Simulation summary

* magnesium replacing one silicon atom in the outermost layer of the (0001) surface of Ti5Si3 terminated by silicon and titanium, Mg relaxes off the site: RPBE on rescaled rev-vdW-DF2 geometries (remark: the same calculation in rev-vdW-DF2 missed its lab check on pure metals; not fully relaxed; reference state: run without spin, though it may be magnetic) segregation energy (from the like site 5.1 Å deep, negative if this site is favored) -1.43 eV
* baddeleyite (ZrO2), (Ta_Zr–Sr_Zr) defect complex, charge -2, spin 1/2, about C1 symmetry, nucleus: Zr with 7 O at 2.06 to 2.27 Å, 3.42 Å from the atom with the most spin: DFT-HSE06 (remark: hardly checked against measurements for such a metal; the isotropic part is numerically unsure by about 3 MHz; the isotropic part lacks core polarization) isotropic ⁹¹Zr hyperfine coupling a -11.1 MHz
* α-cristobalite SiO2(101) with 4.9 single silanols per nm², V atom (in Cl3V; bonded to 3 Cl, and to 2 O of the surface) of the adsorbed product of the step O-H* + VCl4 → O-VCl3* + HCl, coverage 0.61 per nm²: PBEsol ΔSCF on r²SCAN+rVV10 geometries (remark: its lab check passed, but had no case like this; its calibration, in a metal, may not carry over; the product may have lower forms; less sure, as electrons probably drifted into a level that the hole pulls down; about the mean of a spin-split line; less sure for a transition metal in a compound) core-level V 2p3/2 binding energy (from the vacuum level of the adsorbate-free surface, calibrated to one measured line) 522.09 eV
* N2H4* → 2 NH2* step on Mo(110) bearing an adlayer of 1.1 C6H6/nm², 1.75 nm² cell: rev-vdW-DF2 (remark: this method missed its lab check on clean surfaces' barriers) activation barrier from the adsorbed reactant 0.41 eV, reverse activation barrier from the separately adsorbed products 3.14 eV
* parallel-plate capacitor of wurtzite-type Al0.67Sc0.33N(0001) with both Mo(110) plates grounded, 8 cation planes thick, ordered alloy with zigzag chains of the rarer cation, bcc Mo strained to fit the film, single domain, with Ti in place of the metal of the electrode's first plane at its top interface, polarized away from the top interface: LDA on r²SCAN+rVV10 geometries (remark: the same calculation in HSE06 missed its lab check) electron barrier (interface that the polarization points away from) 0.34 eV, electron barrier (interface that the polarization points toward) 1.16 eV, hole barrier (interface that the polarization points away from) 2.50 eV, hole barrier (interface that the polarization points toward) 1.68 eV
* In2O3 in the amorphous state, O atom (bonded to 2 In; to 3 In without the defect; 1.49 Å from the defect) at interstitial H (charge -1; as a hydroxyl; nearest metals In at 2.3 Å, In at 2.7 Å, In at 2.7 Å, In at 2.8 Å and In at 3.1 Å): LAK on r²SCAN geometries (remark: such values missed their lab check; a learned potential made the glass; it may ionize in a larger cell; metals trap two of the electrons, and in HSE06 such forms are almost never as stable as charge +1; includes a lasting rearrangement of the glass) quadrupole coupling C_Q of ¹⁷O -3.88 MHz
* sphalerite ZnSe, (V_Se–N_Se) defect complex, charge -1, Cs symmetry: RPBE at r²SCAN's lattice (remark: the structure may be metastable in r2SCAN) mean distance from N to 4 Zn neighbours (for the defect's N, 64-site cell, one k-point) 1.975 Å
* bare Ta(110), reaction Et* + H* → C2H6 (ligand's removal by adsorbed hydrogen; following C2H6 → Et* + H*), 1.23 nm² cell: r²SCAN+rVV10 (remark: not checked against measurements) activation barrier 1.94 eV, reverse barrier (from the adsorbed products) 0.38 eV